First-principles data

At the HSE06 on r²SCAN geometries level, an O atom (bonded to 2 In and 2 Zn at 2.01 to 2.18 Å) in amorphous InGaZnO4 of low density (4.75 g/cm³) (defect-free, quenched sample 8) (remark: such values missed their lab check; a learned potential made the glass) shows a ¹⁷O C_Q of 2.47 MHz.